Al3Sc [Pm-3m], L12, balanced biaxial stretching of the (100) plane (equal strains), normal direction free to relax
functional: r²SCAN
ΔV/V_0 at 0.8% biaxial strain: 1.3 %
ΔV/V_0 at 2% biaxial strain: 3.2 %
ΔV/V_0 at 4% biaxial strain: 6.4 %
ΔV/V_0 at 6% biaxial strain: 9.3 %
ΔV/V_0 at 8% biaxial strain: 12.0 %

amorphous indium-gallium oxide (1:2 In:Ga), O atom (bonded to 3 Ga at 1.86 to 1.96 Å), quenched sample no. 8, free of defects
functional: r²SCAN
remark: such values missed their lab check; a learned potential made the glass
¹⁷O quadrupole coupling C_Q (eQV_zz/h): 4.00 MHz
asymmetry parameter η of the electric field gradient tensor: 0.39

Si–N bond cleavage in SiF3-NHBH2 (a cluster model of SiBN) by OH⁻ in aqueous solution, 3 added explicit waters, c(etchant) = 1 mol/L, along the associative path
functional: LC-ωPBE-D3(BJ)/SMD//B3LYP-D4
remark: this method missed its lab check; ωB97M-V's Si-N barriers are far below those from measured etch rates
free energy of activation ΔG_act (25 °C, max. rise from reactants or any prior minimum): 93.6 kJ/mol
log10 of the Eyring rate constant per bond (s⁻¹) at 25 °C and 1 M etchant: -3.6

beta-SiC, chromium in an interstitial position (Cr(i)), 1 × 10^20 defects per cm^3, each with charge +1 and 5 unpaired electrons, no phonon scattering by free carriers
functional: HSE06 (partly with r2SCAN force constants) + T-matrix and Boltzmann transport
remark: the same calculation in r2SCAN missed its lab check on dopants that give free carriers; the defect's scattering is probably a little low; leaves out scattering by the defect's spin or reorientation; may not be converged in the phonon mesh
lattice thermal conductivity at 300 K with defect scattering from force-constant changes only (defect mass neglected): 321 W/m·K

hydroxylated monoclinic ZrO2(-111), with 4.5 bridging OH per nm², Co atom (bonded to 7 C) of intact adsorbed CoCp(CO)2, coverage 0.75 per nm²
functional: r2SCAN on r2SCAN+rVV10 geometries
initial-state Bader charge of Co (no core hole): 0.57 e
Co Bader charge (core-hole state, incl. hole charge): 0.47 e
change in adsorbate Bader electron population from the ground state to the core-hole state (overestimates electron transfer): 0.12

step Al(C2H5)(ad) + H(ad) → Al(ad) + C2H6(ad) on the Al termination of NiAl(100)
functional: harmonic transition-state theory on optB88-vdW//rev-vdW-DF2
remark: the same calculation in rev-vdW-DF2 missed its lab check on barriers
base-10 logarithm of the per-site forward rate constant in s⁻¹ at 200 °C and unit coverages: -7.2
base-10 logarithm of the per-site forward rate constant in s⁻¹ at 300 °C and unit coverages: -3.7
base-10 logarithm of the per-site forward rate constant in s⁻¹ at 400 °C and unit coverages: -1.2
log10 of the reverse rate constant in s⁻¹ at 300 °C, per site at unit coverages: -0.5

WS2, primary knock-on sulfur atom, 2H polytype, 3-fold W-coordinated, 150-atom supercell at 0 K, r2SCAN+rVV10 lattice constants, recoil along [-0.18 -0.82 1 0.12], 50° from the nearest bond direction, impact parameter 0.8 Å to the W atom 3.9 Å ahead, single trajectory at a 11.9 eV recoil
functional: HSE06 on r2SCAN geometries
remark: not checked against measurements
E_stored (relaxed defect configuration): 6.26 eV

amorphous InGaZnO4 surface model (OH coverage = 6.9 nm⁻²), band of the rock of CH3 bonded to C (the 2nd highest in wavenumber of 3 such; 2 modes per cell) at the reacting site before the step O-SiH2(NHtBu)* + H2O → O-SiH2(OH)* + tBuNH2 (earlier: SiH2(NHtBu)2 binds at O-H and loses NHtBu as tBuNH2), in-plane cell area of 1.2 nm²
functional: r2SCAN+rVV10
remark: one small patch, and a learned potential made the glass
fraction of the band's vibrational character from the assigned motion: 79 %

atomic C on Cl-precovered Mo(110) (8.9 Cl/nm²), in-plane cell area 1.12 nm²
functional: rev-vdW-DF2
remark: the surface itself rearranges; the layer rearranges into a higher form than its reference, and a lower one may exist
d(C_ads–Mo_surf), shortest: 1.98 Å

monoclinic HfO2 [P21/c], Ba on Hf's site next to interstitial Cu, charge +1, spin 1, about C1 symmetry, nucleus: O with 2 Hf at 2.01 to 2.05 Å, 1 O at 2.04 Å and 1 Ba at 2.44 Å, 3.82 Å from the atom with the most spin
functional: PBEsol on HSE06 geometries
¹⁷O hyperfine coupling (A_xx + A_yy + A_zz)/3: -22.1 MHz
anisotropic part b of the ¹⁷O hyperfine interaction (A∥ = a_iso + 2b): -33.3 MHz
¹⁷O NQCC: -5.74 MHz
Voronoi spin population of the atom: 0.406 electrons

RhCl3 adsorbed on a MnP-type RhSi(011) slab (axes b < a < c), Si-terminated and precovered with 12.6 Si per nm², in-plane cell area 1.58 nm²
functional: RPBE//rev-vdW-DF2
remark: the same calculation in rev-vdW-DF2 missed its lab check on clean surfaces; the surface itself rearranges; the layer rearranges into a higher form than its reference, and a lower one may exist; it may split as it lands; the search may have missed a lower arrangement of the layer
ΔE_ads (negative for stable adsorption): -4.47 eV

RuTi [Pm-3m], cleavage along the (110) plane
functional: r²SCAN
remark: this method missed its lab check; leaves out plastic flow and lattice trapping
mode I critical stress intensity factor from the Griffith criterion, minimized over crack-front directions: 1.32 MPa m^0.5
ideally brittle (Griffith) mode I toughness, maximised over crack front orientation: 1.39 MPa m^0.5